DFT results

According to r2SCAN, SrAl2GeO6 [C2/c, no. 15] has a mean phonon frequency (Sr) of 123 cm-1, a mean phonon frequency (Al) of 482 cm-1, a mean phonon frequency (Ge) of 303 cm-1 and a mean phonon frequency (O) of 477 cm-1. At the r2SCAN level, Ti10Ga6N [P-31m] shows a mean phonon frequency (Ti) of 218 cm-1, a mean phonon frequency (Ga) of 176 cm-1 and a mean phonon frequency (N) of 443 cm-1. At the r2SCAN level, Cu2BeSiSe4 [I-42m, no. 121] shows a mean phonon frequency (Cu) of 129 cm-1, a mean phonon frequency (Be) of 414 cm-1, a mean phonon frequency (Si) of 344 cm-1 and a mean phonon frequency (Se) of 166 cm-1. At the r²SCAN+rVV10 level, MnGaAlSe4 [I-4, no. 82] shows a mean phonon frequency (Mn) of 163 cm-1, a mean phonon frequency (Ga) of 177 cm-1, a mean phonon frequency (Al) of 313 cm-1 and a mean phonon frequency (Se) of 149 cm-1. At the r²SCAN+rVV10 level, MnSbSe4 [P2/m, no. 10] shows a mean phonon frequency (Mn) of 204 cm-1, a mean phonon frequency (Sb) of 127 cm-1 and a mean phonon frequency (Se) of 132 cm-1. According to r²SCAN+rVV10, Ag2MgSnTe4 [I-42m, no. 121] has a mean phonon frequency (Ag) of 80 cm-1, a mean phonon frequency (Mg) of 216 cm-1, a mean phonon frequency (Sn) of 128 cm-1 and a mean phonon frequency (Te) of 103 cm-1. According to r2SCAN, W6Co6C [Fd-3m] has a mean phonon frequency (W) of 133 cm-1, a mean phonon frequency (Co) of 228 cm-1 and a mean phonon frequency (C) of 623 cm-1. According to r²SCAN+U, KBaFeO3 [Cmce, no. 64] has a mean phonon frequency (K) of 114 cm-1, a mean phonon frequency (Ba) of 101 cm-1, a mean phonon frequency (Fe) of 283 cm-1 and a mean phonon frequency (O) of 342 cm-1. According to r2SCAN, Cd3O2S [Cc, no. 9] has a mean phonon frequency (Cd) of 111 cm-1, a mean phonon frequency (O) of 387 cm-1 and a mean phonon frequency (S) of 248 cm-1. According to r²SCAN+rVV10, BiSb3Te6 [Cm] has a mean phonon frequency (Bi) of 68 cm-1, a mean phonon frequency (Sb) of 88 cm-1 and a mean phonon frequency (Te) of 89 cm-1. At the r²SCAN+rVV10 level, MgSb2Te4 [R-3m] shows a mean phonon frequency (Mg) of 178 cm-1, a mean phonon frequency (Sb) of 92 cm-1 and a mean phonon frequency (Te) of 89 cm-1. According to r2SCAN, rock-salt CdO has a mean phonon frequency (Cd) of 131 cm-1 and a mean phonon frequency (O) of 326 cm-1. According to r2SCAN, SrAl2P2 [P63/mmc, no. 194] has a mean phonon frequency (Sr) of 124 cm-1, a mean phonon frequency (Al) of 272 cm-1 and a mean phonon frequency (P) of 265 cm-1. At the r2SCAN level, IrO2F [Cc] shows a mean phonon frequency (Ir) of 197 cm-1, a mean phonon frequency (O) of 479 cm-1 and a mean phonon frequency (F) of 336 cm-1. According to r2SCAN, Cu3(PO4)F3 [R3, no. 146] has a mean phonon frequency (Cu) of 195 cm-1, a mean phonon frequency (P) of 611 cm-1, a mean phonon frequency (O) of 508 cm-1 and a mean phonon frequency (F) of 295 cm-1. At the r²SCAN+U level, CaNiSi2O6 clinopyroxene shows a mean phonon frequency (Ca) of 215 cm-1, a mean phonon frequency (Ni) of 225 cm-1, a mean phonon frequency (Si) of 586 cm-1 and a mean phonon frequency (O) of 511 cm-1.